Computed values

GdSiO (space group C2/m) by TASK → largest local spin magnetic moment μ_spin 6.744 μB
Mn2InTaO6 (space group #146) by HSE06 hybrid DFT (remark: doubtful: differences from other cells or methods may come from unequal k-meshes, smearings or other settings) → largest local spin magnetic moment μ_spin 4.394 μB
Cs2UI6 (space group #164) by PBEsol+SOC → largest local spin magnetic moment μ_spin 1.694 μB, max. abs. orbital moment on a single atom 3.107 μB
TlFeF6 (space group #148) by SCAN → largest local spin magnetic moment μ_spin 4.274 μB